Simulation summary

| Formula | Symmetry | System | Theory | Remark | Result | observed |
|---|---|---|---|---|---|---|
| amorphous phase of In-Ga-Zn-O with 5:1:3 cation stoichiometry | - | In atom (bonded to 5 O; to 6 O without the defect; 2.82 Å from the defect) at an O vacancy (charge +2; the missing O was bonded to 2 In and 2 Zn; nearest metals Zn at 2.3 Å, In at 2.6 Å, Zn at 2.8 Å, In at 2.8 Å and Ga at 3.1 Å) | r²SCAN | such values missed their lab check, which had only other elements; a learned potential made the glass; includes a lasting rearrangement of the glass; the sign means little, as η is near 1 | QCC C_Q for In-115 170 MHz; electric field gradient asymmetry parameter 0.99 | - |
| Nb3S4 | P63/m | - | r²SCAN | - | cell length a 9.649 Å; cell length c 3.386 Å | a = 9.581, c = 3.375 Å (hexagonal) |
| process e⁻ + Ta(SiCl3)Cl4 → TaCl4 + SiCl3⁻ (dissociative attachment, gas phase) | - | - | B2GP-PLYP-D3(BJ)//ωB97X-D3(BJ) | not checked against measurements | thermodynamic energy threshold E_thr at 0 K -0.65 eV | - |
| amorphous In-Ga-Zn oxide (In:Ga:Zn = 10:1:1) | - | In atom (bonded to 6 O; to 4 O without the defect; 2.56 Å from the defect) at interstitial H (charge -1; as a hydroxyl; nearest metals Zn at 2.5 Å, In at 2.6 Å, In at 2.6 Å, In at 3.0 Å and In at 3.3 Å) | LAK on r2SCAN geometries | such values missed their lab check, which had only other elements; a learned potential made the glass; it may ionize in a larger cell; metals trap two of the electrons, and in HSE06 such forms are almost never as stable as charge +1 | QCC C_Q for In-115 374 MHz | - |
| Mo | Im-3m | Pd on Mo's site at the 1/2⟨111⟩ edge dislocation, b = 1/2⟨111⟩, line direction ⟨112⟩, slip plane (110), defect spacing of 7.7 Å along the line | PBEsol | - | nearest-neighbor distance of Pd in the bulk 2.76 Å; Löwdin charge of Pd in the bulk 0.27 e | - |
| Ru3Al2B2 | Cmmm | r2SCAN cell and atomic positions, with b > a > c | r2SCAN+SOC | - | average carrier speed at the Fermi level 4.70 ×10⁵ m/s | - |
| bond scission of adsorbed CH3C(CH3)OH that gives CH3C(CH3)O* and H* on rhodium (111) | - | - | rev-vdW-DF2 | - | O-H bond length in the transition state (breaking bond) 1.50 Å; transition-state imaginary-mode wavenumber with immobile slab atoms, sign dropped 851 cm^-1; q_Bader(ads) at the TS -0.21 e; ZPE(TS) − ZPE(reactant state) -0.21 eV | - |
| vacant O site in amorphous In–Ga–Zn oxide (In:Ga:Zn = 1:2:1) | - | 171-atom supercell, sample 6 | r2SCAN + transition-state theory | a learned potential made the glass; not checked against measurements | lg(D / cm² s⁻¹) at 100 °C, Fermi level at EC, with trapping at charge 0 -19.7; lg(D / cm² s⁻¹) at 200 °C, Fermi level at EC, with trapping at charge 0 -15.9; lg(D / cm² s⁻¹) at 300 °C, Fermi level at EC, with trapping at charge 0 -13.5; lg(D / cm² s⁻¹) at 400 °C, Fermi level at EC, with trapping at charge 0 -11.8 | - |
| amorphous form of InGaZnO4 | - | Zn atom (neighbours O at 2.03, 2.04, 2.07 and 2.22 Å; H at 1.71 Å; nearest metal Zn at 3.08 Å; 1.71 Å from the defect) at interstitial H (charge -1; as H on metal; nearest metals Zn at 1.7 Å, In at 1.9 Å, Zn at 2.6 Å, Zn at 3.4 Å and Ga at 3.4 Å) | HSE06 ΔSCF on r2SCAN geometries | not checked against measurements; a learned potential made the glass; usually not the lowest form at this charge; without the cell's charged background, about 0.2 eV higher per unit of positive charge | EB(Zn 2p) − ⟨EB(Zn 2p, defect-free film)⟩ 0.04 eV | - |
| SiN(CH3)2 on Co/Si-terminated CoSi(100) | - | - | rev-vdW-DF2 | this method missed its lab check | ΔE_form (ref. CH4(g), NH3(g), SiH4(g), H2(g)) 0.65 eV | - |
| gas-phase dissociative ionization e⁻ + Hf(EtCp)(NMe2) → Hf(NMe2) + EtCp⁺ + 2 e⁻ | - | - | PBE0-D3(BJ)//ωB97X-D3(BJ) | not checked against measurements; a ground state's spin is unsure | thermodynamic energy threshold E_thr at 0 K 11.93 eV | - |
| clean GaP(110) | - | reaction Bi (adatom) + P (top layer) → Bi (top layer) + P (adatom) (an adatom's exchange into the top layer), 1.25 nm² cell | r2SCAN+rVV10 | - | Bader charge of reacting Bi (TS) 0.10 e; Bader charge of reacting P (TS) -0.59 e | - |